First-principles data

MgO [Fm-3m], N migration by the interstitial mechanism, path: the lowest for long-range travel, charge +1 by HSE (remark: the supercell may bias an open shell's anisotropy; not checked against measurements) -> rate of change of the diffusion barrier with equibiaxial tensile strain in the (001) plane, lowest value over orientations -92 meV/%, strain derivative of the migration barrier for biaxial strain in the (001) plane (tensile positive), maximum over orientations 53 meV/%, lower limit over orientations of the slope of hopping barrier versus tensile strain, uniaxial loading along [110] -107 meV/%, largest (most positive) strain coefficient of the migration energy among orientations, under uniaxial tension along [110] 25 meV/%
V_O defect in a stack of a-SiO2 sandwiched between TaN(001) electrodes, with added O at an areal density of 4.0 nm⁻², N = 8.0×10¹³ cm⁻², a-SiO2 site coordinated to 2 Si, 7.6 Å from the electrode's outermost plane at interface 1 by HSE (remark: one site in one model; in the electrode's N vacancy, the O ends in a void beside the site; not checked against measurements) -> ΔE_scav for O from this site to an interstitial position in the bulk-like part of the electrode (< 0 favourable) 5.21 eV, energy to transfer this site's O onto an already vacant N site of the electrode (negative if energetically favourable) 4.89 eV
amorphous SiO2 with 4.1 OH per nm², C atom (in C4H11O3Si; bonded to 2 H, O and C; one of 2 alike) of the adsorbed product of the step O-Si(OEt)3* + H2O → O-Si(OH)(OEt)2* + EtOH (earlier: Si(OEt)4 binds at O-H and loses OEt as EtOH), coverage 0.69 per nm² by r²SCAN+rVV10 (remark: one small patch, and a learned potential made the glass; the surface is metastable, as it has a lower form; the product may have lower forms) -> bond length d(C-H) 1.09 angstrom, bond length d(C-O) 1.43 angstrom, r(C-C) 1.51 angstrom, height above the topmost non-hydrogen atom of the adsorbate-free surface 2.4 angstrom
Si(100)-(2×1), with one H on each dimer atom, after replacing 3.4 H per nm² by Br, 1.18 nm² cell by r²SCAN+rVV10 (remark: from a provisional projection) -> mean Br-Si ICOHP for added bromine bonded to 1 Si -6.23 eV, ⟨ICOBI⟩(Br–Si), added Br, CN_Si = 1 0.91
nitrided SiO2/Si(001), N atom (bonded to 1 H at 1.01 Å and 2 Si at 1.70 to 1.71 Å; 1.9 Å into the amorphous SiO2 from the interface) in a stack by HSE06 ΔSCF (remark: atoms' shifts narrowly missed their lab check; one small model of the interface) -> E_VBM(Si) − E_CL(N 1s), calibrated to one experimental line 397.77 eV
interstitial Mo in 42% H a-SiC:H, Fermi level at the middle of the band gap by HSE06 on r²SCAN geometries (remark: not checked against measurements; the glass is a bond-switching model; no lower charge was tried) -> preferred charge state 0.00 e
adlayer of acac on Al-terminated RuAl(100), 1.61 nm² cell, acac: acetylacetonate by rev-vdW-DF2 -> work function of the adsorbate-covered surface at 3.7 per nm² 2.38 eV, average QTAIM (Bader) charge per adsorbate at 3.7 nm⁻² -1.15 e, work function of the adsorbate-covered surface at 5.0 per nm² 3.81 eV, average QTAIM (Bader) charge per adsorbate at 5.0 nm⁻² -1.03 e
beta-Ga2O3 [C2/m], interstitial H next to interstitial H, charge 0, Cs symmetry, local vibrational mode: the highest of 4, mainly a stretch of H-H by r²SCAN (remark: the structure may be metastable in r2SCAN) -> vibrational frequency in the harmonic approximation 4392 cm-1, wavenumber ν̃ in the harmonic approximation for ²H on both H sites of the defect 3107 cm-1
non-crystalline In–Ga–Zn oxide with [In]:[Ga]:[Zn] = 1:3:2, Ga atom (bonded to 4 O; 2.95 Å from the defect) at interstitial H (charge +1; as a hydroxyl; nearest metals Ga at 2.4 Å, Zn at 2.5 Å, Zn at 2.8 Å, Zn at 2.9 Å and Zn at 2.9 Å) by r²SCAN (remark: such values missed their lab check; a learned potential made the glass) -> nuclear quadrupole coupling constant C_Q of ⁷¹Ga 25.8 MHz, quadrupolar asymmetry parameter η_Q 0.36
zinc oxide, vacancy–copper complex (V_Zn–Cu_Zn), charge 0, spin 3/2, about C1 symmetry, nucleus: O with 1 Cu at 1.94 Å and 3 Zn at 1.94 to 2.01 Å, 1.94 Å from the atom with the most spin by PBEsol on HSE06 geometries (remark: another electronic state than HSE06's; sensitive to the k-mesh) -> ¹⁷O Fermi contact term -4.25 MHz, axial component of the ¹⁷O hyperfine tensor, (A∥ − A_iso)/2 1.84 MHz, site spin magnetisation (Voronoi-cell integration) 0.153 electrons
Cu(111) with 1.1 Br/nm² on the terrace, etch step *CuBr + *Br → CuBr2(g) (the Cu is an adatom, and takes Br from the terrace), surface area of 0.88 nm² per cell by rev-vdW-DF2//r²SCAN+rVV10 (remark: not checked against measurements) -> reaction energy to the adsorbed products, before desorption -0.07 eV
second intermediate in the aqueous cleavage of the Si-H bond of Si(GeH3)(SiH3)(OH)-H (a cluster model of SiGe) by F⁻, 3 further explicit waters, etchant at 1 mol/L, associative path; at this point: with the bond broken and a new group on the center by B3LYP-D4/C-PCM -> Si–H(leaving group) distance 3.457 angstrom, Si–F bond distance (new bond) 1.650 angstrom, angle subtended at the central atom by the added group and the leaving group 139 degrees
InGaZnO4 in the amorphous state, O atom (neighbours Ga at 1.86 Å (which has 4 O), Ga at 2.04 Å (5 O), In at 2.15 Å (6 O)), quenched structure 3, no defects, broadening of 1 eV, energy axis shifted so the ZnO peak matches experiment by r²SCAN with a full core hole (remark: such values missed their lab check; a learned potential made the glass) -> O K-edge onset energy (σ = 0.25 Mb) 531.43 eV, center of gravity of the O K-edge absorption from 528 to 548 eV 538.42 eV, O K-edge XAS peak position (1st of 3 peaks) 534.3 eV, energy of the 2nd of 3 maxima in the oxygen K-edge X-ray absorption spectrum 539.4 eV, O K-edge absorption peak energy (3rd of 3 peaks) 547.2 eV
otherwise H-covered (000-1) surface of 4H-SiC, reaction H2(g) + Cl* → H* + HCl(g) (exchange with a surface group; the two bonds swap partners) at a surface C atom, neighbouring C atom carrying H, lateral cell area 0.98 nm² by r²SCAN+rVV10 -> ZPE correction to the activation barrier, relative to the adsorbed state -0.02 eV, ZPE correction to the apparent activation barrier, measured from the separated reactants 0.04 eV, zero-point vibrational contribution to ΔE_ads in the pre-reaction state 0.05 eV, zero-point correction to ΔE_rxn, from the separated reactants to the separated products 0.16 eV
an O vacancy with added NH near the interface of amorphous HfO2 on amorphous In2O3, 5.4 Å into the amorphous HfO2 from interface 1 by HISS (remark: one site in one model; not checked against measurements) -> BE relative to a free NH radical (positive = bound), charge state +1 initial and final 4.63 eV, BE relative to a free NH radical (positive = bound), charge state 0 initial and final 6.54 eV
pentatungsten trisilicide [No. 140], vacancy on the silicon sublattice, Si site with multiplicity 4 and Wyckoff letter a by r²SCAN + defect scattering theory (remark: not checked against measurements; spin-orbit coupling would change it) -> average residual resistivity per at.% over crystal directions, dilute limit 16.1 μΩ cm per at.%, Δρ_0,a/c in the dilute limit 14.5 μΩ cm per at.%, c-axis residual resistivity per atomic percent in the dilute limit 19.2 μΩ cm per at.%
gaseous SiMe2(OH)2 by PBE0-D3(BJ) -> μ 0.26 D, HOMO eigenvalue -8.27 eV, computed HOMO-LUMO separation 7.91 eV, ZPE 269.3 kJ mol⁻¹, molar entropy under standard conditions of pressure, 298 K 358 J/(mol K), harmonic frequency of the strongest IR band 901 cm-1
non-crystalline In–Ga–Zn oxide with [In]:[Ga]:[Zn] = 2:1:1, In atom (bonded to 6 O; 3.62 Å from the defect) at interstitial H (charge -1; as H on metal; nearest metals In at 1.8 Å, In at 2.3 Å, Zn at 2.4 Å, Zn at 3.0 Å and Zn at 3.1 Å) by r²SCAN (remark: such values missed their lab check, which had only other elements; a learned potential made the glass; usually not the lowest form at this charge; the sign means little, as η is near 1) -> C_Q(¹¹⁵In) 189 MHz, quadrupolar asymmetry parameter η_Q 0.93
gas-phase negative ion formation via e⁻ + SiOF2 → SiF2⁻ + O by PBE0-D3(BJ)//ωB97X-D3(BJ) (remark: not checked against measurements) -> thermodynamic energy threshold E_thr at 0 K 4.66 eV
ordered Hf0.5Zr0.5O2 [No. 7], nitrogen in an interstitial position, polar orthorhombic phase, Hf and Zr in alternate (001) planes, charge -2, spin 1/2, about C1 symmetry, nucleus: Hf with 7 O at 2.06 to 2.35 Å and 1 N at 2.46 Å, 2.46 Å from the atom with the most spin by HSE (remark: this charge is never the stable one; the isotropic part lacks core polarization) -> ¹⁷⁷Hf isotropic hyperfine parameter a_iso 30.3 MHz, b(¹⁷⁷Hf) in A∥ = a + 2b 4.88 MHz
gaseous (N,N'-diisopropylacetamidinato)copper dimer ([Cu(iPr-amd)]2), Cu atom (bonded to 2 N; one of 2 alike), isolated molecular species by r²SCAN on r²SCAN+rVV10 geometries -> net Bader charge of the copper atom in the ground state 0.51 e, final-state Bader charge of Cu, including the core-hole charge 1.12 e
an extra H atom in amorphous Ta4N5, in one cell, at the most stable site, with nearby atoms N 1.03, N 1.99, Ta 2.63 Å away, without zero-point energy by r²SCAN (remark: not checked against measurements; a learned potential made the glass) -> E_sol (most stable site, per atom, vs. H2 gas) -0.32 eV
substitutional vanadium at the Hf site in free-standing monolayer 1T-HfS2 by HSE -> q at E_F = E_VBM + E_g/2 -1 e, most positive stable charge state 0.00 e, lower limit of the stable charge-state range -1 e
elementary step *C2H5 → *C2H4 + *H on the Ni/Si-terminated (010) facet of NiSi in the cell setting with b < a < c by rev-vdW-DF2 -> TS C···H distance (bond cleavage) 1.73 angstrom, imaginary frequency of the transition state (magnitude, rigid slab) 880 cm-1, net adsorbate charge at the transition state from Bader analysis -0.77 e, ΔE_ZPE‡ for the forward reaction -0.15 eV
gaseous EtCpH, 10 Pa in 100 Pa of N2, EtCpH: 1-ethylcyclopentadiene by unimolecular rate theory on PBE0-D3(BJ) (remark: the same calculation in ωB97M-V missed its lab check on main-group rates; faster routes may be missing) -> log10 of an upper bound on the summed rates of all one-step unimolecular decomposition channels in s⁻¹ at 100 °C -20.2, log10 of an upper bound on the summed rates of all one-step unimolecular decomposition channels in s⁻¹ at 200 °C -11.9, log10 of an upper bound on the summed rates of all one-step unimolecular decomposition channels in s⁻¹ at 300 °C -6.5, log10 of an upper bound on the summed rates of all one-step unimolecular decomposition channels in s⁻¹ at 400 °C -2.7, temperature where the upper bound to the summed rate of one-step unimolecular decomposition pathways equals 0.01 s⁻¹ 425 °C
amorphous In-Zn oxide (In:Zn = 1:1), O atom (neighbours Zn at 2.07 Å (which has 5 O), Zn at 2.09 Å (4 O), In at 2.12 Å (6 O), In at 2.18 Å (6 O)), defect-free, quenched sample 4, 1 eV broadening, energy scale calibrated to ZnO's measured peak by r²SCAN with half a core hole (remark: such values missed their lab check; a learned potential made the glass) -> O K-edge onset energy (σ = 0.25 Mb) 531.39 eV, center of gravity of the O K-edge absorption from 528 to 548 eV 538.38 eV, O K-edge XAS peak position (1st of 3 peaks) 534.7 eV, energy of the 2nd of 3 maxima in the oxygen K-edge X-ray absorption spectrum 538.7 eV, O K-edge absorption peak energy (3rd of 3 peaks) 541.6 eV
gallium nitride, nickel in an interstitial position, N↑ − N↓ equivalent to 2 μB at q = +2 and 1 μB at q = +1 by DD-r²SCAN (remark: one vibration describes it poorly; such values missed their lab check) -> dimensionless Huang–Rhys coupling constant S for the defect relaxing in charge state +2 from its charge +1 geometry 50, effective phonon energy at charge +2, +2/+1 configuration coordinate 21 meV, dimensionless Huang–Rhys coupling constant S for the defect relaxing in charge state +1 from its charge +2 geometry 43, effective phonon energy at charge +1, +2/+1 configuration coordinate 18 meV, emission FWHM at 0 K for electron capture in charge state +2 0.34 eV, photoluminescence linewidth at 0 K for recombination of a valence-band hole with the defect in charge state +1 0.36 eV
tungsten [No. 229], freestanding 4.04 nm (110) film, number of atomic layers: 18, T: 300 K, transport axis: [001] by PBEsol on rescaled r²SCAN geometries (remark: not checked against measurements) -> ballistic conductance per unit width for a Fermi level shift of -0.2 eV 50.4 G₀/nm, ballistic conductance per unit width for a Fermi level shift of -0.1 eV 50.4 G₀/nm, ballistic conductance per unit width for a Fermi level shift of +0.1 eV 57.4 G₀/nm, ballistic conductance per unit width for a Fermi level shift of +0.2 eV 61.7 G₀/nm
dissociative electron attachment to gas-phase TiCl3(O2CH) producing TiCl3⁻ and O2CH by B2GP-PLYP-D3(BJ)//ωB97X-D3(BJ) (remark: not checked against measurements) -> thermodynamic energy threshold E_thr at 0 K 2.31 eV
acetic acid adsorbed on TiN(111), with a full layer of NH in the places of the next N, intact molecule, surface coverage 1.08 nm^-2 by rev-vdW-DF2 (remark: not checked against measurements; an idealized termination) -> adsorption energy, negative when adsorption is favourable -0.49 eV
gas-phase reaction BBr3(OH2) → BBr3 + H2O by ωB97M-V//PBE0-D3(BJ) (remark: this method missed its lab check) -> enthalpy of bond dissociation at 298 K 32.6 kJ mol⁻¹, ΔG (298 K, 1 bar) -7 kJ mol⁻¹, ΔG (500 K, 1 bar) -34 kJ mol⁻¹, ΔG (700 K, 1 bar) -61 kJ mol⁻¹
non-crystalline In–Ga–Zn oxide with [In]:[Ga]:[Zn] = 2:3:1, Ga atom (neighbours O at 1.78, 1.80, 1.91 and 1.93 Å; nearest metal Ga at 2.95 Å; 4.72 Å from the defect) at an O vacancy (charge +1; the missing O was bonded to 1 In and 2 Ga; nearest metals Ga at 1.7 Å, In at 2.1 Å, Ga at 2.6 Å, Ga at 2.6 Å and Ga at 3.4 Å) by HSE06 on r²SCAN geometries (remark: a learned potential made the glass; this form is never the stable one in HSE06) -> integrated s spin density within the atom's PAW sphere 0.004 electrons, spin-up minus spin-down p occupancy of the atom's PAW sphere 0.004 electrons, d contribution to the atomic spin moment inside the PAW sphere 0.001 electrons